Compound; Symmetry; Case; Method; Remark; Substitution energy [eV]
monocalcium aluminate; P2_1/m; substitutional sodium impurity at the aluminum site (site 1 of 2), site fraction 1/8; GAM; doubtful: it includes the strain energy of another functional's geometry; 6.64
Ca6Si2O; P21/c; Hf substituting for Ca (site 1 of 3), 1 in 24; DFT-PBEsol; doubtful; 1.64
SrMgCu2Si2; P-3m1; Sn substituting for Mg, 1 in 4; DFT (LDA); -; 1.44
KTlS3; Cc; substitutional nitrogen impurity at the sulfur site (next to 2 S), site fraction 1/18; vdW-DF2; doubtful: it includes the strain energy of another functional's geometry; 2.06
Sr3Sn2O7; Cmcm; substitutional bismuth impurity at the strontium site (5-fold site), site fraction 1/6; DFT-r2SCAN; -; 6.63
La4BiAs2; P2_1/m; substitutional lead impurity at the arsenic site, site fraction 1/8; BEEF-vdW; doubtful: it includes the strain energy of another functional's geometry; 2.41
FeAl6; Cmcm; Ta substituting for Al (site 2 of 3), 1 in 24; DFT-PBEsol; -; 0.02
L12 TiRh3; -; substitutional hafnium impurity at the titanium site, site fraction 1/8; DFT-HSE06; -; -0.38